{"compound": "CHOH adsorbed on Ir(211) precovered with 1.6 hfac per nm²", "system": "1.82 nm² cell, hfac: hexafluoroacetylacetonate", "method": "optB88-vdW//rev-vdW-DF2", "remark": "the same calculation in rev-vdW-DF2 missed its lab check on clean surfaces; the clean surface's cell may differ in width", "change in adsorption energy from the clean surface (positive if weaker) [eV]": -0.09}
{"compound": "Rh(acac)(CO)₂ adsorbed on Rh(211) precovered with 11.2 H per nm²", "system": "1.78 nm² cell, acac: acetylacetonate", "method": "optB88-vdW//rev-vdW-DF2", "remark": "the same calculation in rev-vdW-DF2 missed its lab check on clean surfaces; an adsorbed state may be short-lived", "change in adsorption energy from the clean surface (positive if weaker) [eV]": 1.22}
{"compound": "HCOOH on CO-precovered Ru(101̄5) (8.9 CO/nm²)", "system": "1.35 nm² surface supercell", "method": "RPBE//rev-vdW-DF2", "remark": "the same calculation in rev-vdW-DF2 missed its lab check on clean surfaces; the layer rearranges into a higher form than its reference, and a lower one may exist; an adsorbed state may be short-lived; the search may have missed a lower arrangement of the layer", "change in adsorption energy from the clean surface (positive if weaker) [eV]": 0.90}
{"compound": "Al(C2H5)3 adsorbed on Al-terminated γ-TiAl(110) precovered with 17.5 Al per nm²", "system": "1.37 nm² surface supercell", "method": "rev-vdW-DF2", "remark": "this method missed its lab check on clean surfaces; an adsorbed state may be short-lived; it may split as it lands", "change in adsorption energy from the clean surface (positive if weaker) [eV]": 0.05}